Calculated properties

Within r2SCAN+rVV10 shifted to the HSE06 gap, BaRh2F12 in P-1 is found to have a theoretical onset above band gap of 0.02 eV, an onset of direct absorption at 10 per μm of 2.04 eV, a direct absorption at 589 nm of 25 per μm and an efficiency of an ideal solar cell 0.5 μm thick by direct absorption of 15.2 %.